Calculated properties

CH$_3$OH* → CH$_3$* + OH* on N(CH$_3$)$_2$-precovered Mo(110) (4.5 N(CH$_3$)$_2$/nm²), slab area 1.12 × 10⁻¹⁴ cm² per cell / harmonic transition-state theory on RPBE//rev-vdW-DF2 (remark: the layer rearranges into a higher form than its reference, and a lower one may exist; only an estimate, as no saddle converged; the reactant is unbound in this method, so this means little) / log10 k$_{fwd}$ (s⁻¹) at 200 °C: -0.6 / log10 k$_{fwd}$ (s⁻¹) at 300 °C: 1.8 / log10 k$_{fwd}$ (s⁻¹) at 400 °C: 3.5
reaction Ni(CH2CHCH2)(Cp)* → Ni(CH2CHCH)(Cp)* + H* on Si-terminated NiSi2(111) precovered with 5.2 I per nm², slab area 1.15 × 10⁻¹⁴ cm² per cell / harmonic transition-state theory on rev-vdW-DF2 (remark: this method missed its lab check on clean surfaces' barriers; the barrier may be too high, as the path starts above the reactants' lowest state; the barrier may be too low, as DFT didn't follow the whole path; may be too fast, as any rise to the separated fragments isn't counted) / log10 k$_{fwd}$ (s⁻¹) at 200 °C: 4.8 / log10 k$_{fwd}$ (s⁻¹) at 300 °C: 6.2 / log10 k$_{fwd}$ (s⁻¹) at 400 °C: 7.2
baddeleyite (zirconium dioxide), pair made of a N substitutional on O and a Ta substitutional on Zr, charge +1, spin 1/2, on the O site with 3 Zr at a mean 2.09 Å, about C1 symmetry, nucleus: Ta with 6 O at 1.93 to 2.20 Å and 1 N at 2.03 Å, part of the defect, 2.03 Å from the atom with the most spin / r²SCAN on HSE06 geometries (remark: transition-metal guests' couplings missed their lab check; this charge is never the stable one; the isotropic part lacks core polarization; in a test radical the isotropic part was over 25% off the all-electron value) / tantalum-181 axial hyperfine constant (A∥ − a)/2: -3.50 MHz
wurtzite GaN (space group P63mc), Li on Ga's site next to interstitial Be, charge +1, spin 1/2, about Cs symmetry, nucleus: N with 1 Li at 1.93 Å and 3 Ga at 1.95 to 2.03 Å, with the most spin / PBEsol on HSE06 geometries / ¹⁴N isotropic hyperfine coupling constant: 11.7 MHz / dipolar hyperfine coupling T of ¹⁴N (A∥ = A$_{iso}$ + 2T): 19.6 MHz / ¹⁴N quadrupole coupling constant e²qQ/h: 1.39 MHz / N↑ − N↓ in the atom's Voronoi cell: 0.422 electrons